First-principles data

* interstitial O near the interface of SiO$_2$ on the polar faces of GaN, 0.2 Å into the GaN from interface 1, the Ga face, (0001), of GaN against SiO2, bonded to 4 Ga at charge +2, bonded to 3 Ga at charge -2: HSE06 (remark: one site in one model; its depth differs with its charge) net spin moment, q = -1 1 Bohr magnetons, O–Ga bond length, the shortest bond of the O atom, in charge state -1 1.794 Å, partial charge of the oxygen atom from intrinsic atomic orbitals, charge state -1 -0.74 e, max. Hirshfeld spin per atom (N, q = -1) 0.77 Bohr magnetons
* Si at the symmetric Σ3 (111)[1-10] tilt GB in body-centered cubic W, solute coverage 1.44 atoms/nm²: r2SCAN (remark: this method missed its lab check) segregation energy at the most stable site, relative to the most stable site in bulk W (negative = bound) -1.65 eV
* a-GaZnO (Ga:Zn = 1:5), O atom (bonded to 4 Zn; 3.24 Å from the defect) (the higher in coupling of 2 such) at an O vacancy (charge 0; the missing O was bonded to 4 Zn; nearest metals Zn at 1.5 Å, Zn at 1.5 Å, Zn at 1.9 Å, Zn at 2.4 Å and Zn at 3.4 Å): LAK on r2SCAN geometries (remark: such values missed their lab check; a learned potential made the glass) ¹⁷O QCC (C_Q) 1.75 MHz
* clean anatase TiO$_2$(101), Cl atom (bonded to Al) of intact adsorbed AlCl3, areal coverage of 0.86 per square nanometer: HSE06 ΔSCF on r2SCAN+rVV10 geometries (remark: not checked against measurements) ΔBE(Cl 2p3/2) vs. Cl bonded to Al in AlCl$_3$(g) -2.16 eV
* a-GaZnO (Ga:Zn = 1:1), O atom (bonded to 3 Ga; 3.52 Å from the defect) at interstitial H (charge -1; as a hydroxyl; nearest metals Ga at 2.4 Å, Zn at 2.5 Å, Zn at 2.5 Å, Ga at 2.8 Å and Ga at 3.0 Å): HSE06 on r2SCAN geometries (remark: such values missed their lab check; a learned potential made the glass; metals trap two of the electrons) ¹⁷O QCC (C_Q) 6.16 MHz
* Cu (Fm-3m), in tension along [211], other stresses relaxed: r2SCAN lateral strain normal to both the tensile axis and [01-1] at 1% elongation -0.2 %, lateral strain normal to both the tensile axis and [01-1] at 2.5% elongation -0.5 %, lateral strain normal to both the tensile axis and [01-1] at 5% elongation -1.2 %, lateral strain normal to both the tensile axis and [01-1] at 7.5% elongation -2.0 %
* unsaturated bond on a Ge atom bonded to three other Ge atoms, close to the interface of SiO$_2$ on Ge(001), 1.1 Å into the Ge from interface 2, total charge 0, reaction: Ge• + HF → Ge-F + H: HISS (remark: one path at one site in one model; not checked against measurements) energy change of the reaction (products minus reactants) 1.77 eV
* theta-Al$_2$O$_3$ (C2/m, #12), substitutional nitrogen impurity at the oxygen site, oxygen site having 4 aluminum neighbours, mean distance 1.93 Å, excess of spin-up over spin-down worth 1 μB at charge 0 and 0 μB at charge -1, charge 0 relaxed to a metastable form: DD-r2SCAN (1−/0) thermodynamic transition level above the valence band edge 3.18 eV, (1−/0) thermodynamic transition level below the conduction band edge 5.47 eV